Calculated properties

crystal & symmetry & system & theory & remark & result \\
\hline
pyrochlore calcium pyrotantalate & - & - & r2SCAN meta-GGA & - & valence band edge slope dE_v/dT at 300 K with fixed lattice parameters 0.39 meV/K; VBM ZPR (fixed lattice) 290 meV; phonon-induced shift of the valence band top at T = 300 K in a fixed cell 347 meV \\
SnGe4Te4Se & R3m & holes & r²SCAN with spin–orbit coupling & The undoped crystal's own electrons and holes change the coefficient by 10 μV/K or more up to 10¹⁸ per cm³ at 600 K and up to 10¹⁹ at 900 K, and the second set's often at heavier doping and lower temperature too. Those values hang on the gap, and on giving electrons and holes the same relaxation time. r2SCAN usually makes a gap too narrow. HSE06 gives these bands a gap of 0.61 eV & thermoelectric power at 600 K and a carrier density of 1e+18 cm⁻³ 363 uV/K; thermoelectric power at 600 K and a carrier density of 1e+19 cm⁻³ 379 uV/K; thermoelectric power at 600 K and a carrier density of 1e+20 cm⁻³ 196 uV/K; thermoelectric power at 600 K and a carrier density of 1e+21 cm⁻³ 60 uV/K \\
ordered Sr$_{0.75}$Ca$_{0.25}$SnO$_{3}$ & Pm & valence-band holes & r²SCAN with spin–orbit coupling & - & thermoelectric power at 600 K and a carrier density of 1e+18 cm⁻³ 770 uV/K; thermoelectric power at 600 K and a carrier density of 1e+19 cm⁻³ 572 uV/K; thermoelectric power at 600 K and a carrier density of 1e+20 cm⁻³ 375 uV/K; thermoelectric power at 600 K and a carrier density of 1e+21 cm⁻³ 185 uV/K \\
MgSrSbF & P4/nmm & - & r2SCAN meta-GGA & - & cell volume per atom 23.6 Å^3/atom \\